When YPo in No. 225 is calculated with PBEsol, the bulk modulus is 59 GPa.
When CuBSSe in No. 9 is calculated with PET-OMAD-S (machine-learned potential), the bulk modulus is 109 GPa.
We ran r²SCAN on RuSnPb7 in P-6 and found that its bulk modulus is 46 GPa.
We ran EAM (force field) on Pt9Ag2Au4 in No. 2 and found that its bulk modulus is 209 GPa.
When Ta4WRu in No. 123 is calculated with PBEsol, the bulk modulus is 249 GPa.
We ran PBEsol on VIr5 in No. 65 and found that its bulk modulus is 363 GPa.
When BaSrBiCl in No. 8 is calculated with PBEsol, the bulk modulus is 22 GPa.
We ran MACE-MPA-0 (machine-learned potential) on CsRb3Au4O4 in No. 44 and found that its bulk modulus is 25 GPa.